First-principles data

amorphous ternary oxide containing indium and zinc in a mole ratio of 1 to 2, Zn atom (bonded to 3 O; to 4 O without the defect; 2.21 Å from the defect) at an O vacancy holding two H (charge +2; as one H on metal and a hydroxyl; the missing O was bonded to 1 In and 3 Zn; nearest metals Zn at 1.9 Å, Zn at 2.0 Å, In at 2.2 Å, Zn at 2.2 Å and Zn at 2.8 Å) by HSE06 on r²SCAN geometries (remark: such values missed their lab check; a learned potential made the glass) => ⁶⁷Zn NMR quadrupolar coupling parameter C_Q 56.7 MHz
amorphous ternary oxide containing gallium and zinc in a mole ratio of 1 to 1, Zn atom (bonded to 4 O; 3.78 Å from the defect) at interstitial H (charge +1; as a hydroxyl; nearest metals Ga at 2.4 Å, Zn at 2.5 Å, Ga at 2.6 Å, Zn at 3.1 Å and Zn at 3.1 Å) by LAK on r²SCAN geometries (remark: such values missed their lab check; a learned potential made the glass; includes a lasting rearrangement of the glass) => ⁶⁷Zn NMR quadrupolar coupling parameter C_Q 23.9 MHz
amorphous In-Ga-Zn oxide (In:Ga:Zn = 1:3:6), Zn atom (bonded to 4 O and 1 H; to 4 O without the defect; 1.80 Å from the defect) at an O vacancy with one H 2.5 Å away (charge -1; as H on metal; the missing O was bonded to 1 Ga and 2 Zn; the metals nearest to the vacant site are Zn at 1.3 Å, Ga at 1.7 Å, Ga at 2.8 Å, Zn at 2.9 Å and Zn at 3.4 Å) by r2SCAN (remark: such values missed their lab check; a learned potential made the glass; metals trap two of the electrons, and in HSE06 such forms are almost never as stable as charge +1) => ⁶⁷Zn NMR quadrupolar coupling parameter C_Q -8.6 MHz, asymmetry η_Q of the quadrupole coupling tensor 0.83
a-InGaZnO (In:Ga:Zn = 2:1:1), Zn atom (bonded to 4 O; 3.91 Å from the defect) at an O vacancy (charge 0; the missing O was bonded to 1 In and 2 Ga; nearest metals In at 1.6 Å, Ga at 1.7 Å, Ga at 2.2 Å, Zn at 3.4 Å and Zn at 3.5 Å) by HSE06 on r²SCAN geometries (remark: such values missed their lab check; a learned potential made the glass) => ⁶⁷Zn NMR quadrupolar coupling parameter C_Q -19.8 MHz